First-principles data

According to a collision-limit estimate on r2SCAN-D4//PBE0-D3(BJ), the gas-phase reaction Cu(hfac)(PF3) → Cu(hfac) + PF3 (hfac: hexafluoroacetylacetonato) (remark: not checked against measurements) has a log10 of the upper-bound first-order rate constant (s⁻¹) in the high-pressure limit at 200 °C of -1.3, a log10 of the upper-bound first-order rate constant (s⁻¹) in the high-pressure limit at 300 °C of 2.1 and a log10 of the upper-bound first-order rate constant (s⁻¹) in the high-pressure limit at 400 °C of 4.5.